Computed values

Within r2SCAN meta-GGA, an H atom (neighbours Ga at 1.70 Å (which has 3 O), Zn at 1.74 Å (2 O); nearest O at 2.56 and 2.90 Å) at an O vacancy holding one H (charge 0; as H on metal; the missing O was bonded to 2 Ga and 1 Zn; nearest metals Zn at 1.6 Å, Ga at 1.9 Å, Ga at 2.1 Å, Zn at 3.1 Å and Zn at 3.5 Å) in a-Ga-Zn-O (cation ratio Ga:Zn = 1:2) (remark: not checked against measurements; a learned potential made the glass; this form is never the stable one in HSE06) is found to have a ¹H a_iso of 107 MHz, a ¹H A-tensor principal value (smallest by absolute value) of 102 MHz, a ¹H hyperfine coupling tensor principal component (intermediate in magnitude) of 104 MHz and a principal hyperfine parameter Aii of ¹H (largest in magnitude) of 114 MHz.
Within LAK on r2SCAN geometries, an H atom (neighbours Zn at 1.68 Å (which has 3 O), Zn at 1.68 Å (3 O); nearest O at 2.87 and 2.94 Å) at an O vacancy holding one H (charge 0; as H on metal; the missing O was bonded to 1 In and 2 Zn; nearest metals Zn at 1.6 Å, Zn at 2.0 Å, In at 2.1 Å, Zn at 3.8 Å and In at 4.0 Å) in low-density amorphous InGaZnO4 (5.24 g/cm³) (remark: not checked against measurements; a learned potential made the glass; it may ionize in a larger cell; this form is never the stable one in HSE06) is found to have a ¹H a_iso of 103 MHz, a ¹H A-tensor principal value (smallest by absolute value) of 98.0 MHz, a ¹H hyperfine coupling tensor principal component (intermediate in magnitude) of 99.0 MHz and a principal hyperfine parameter Aii of ¹H (largest in magnitude) of 113 MHz.